Pb2SnTiO6 (Fm-3m) (-0.75% biaxial strain in the (001) plane) was studied in r2SCAN0, where its calculated energy gap equals 5.3 eV.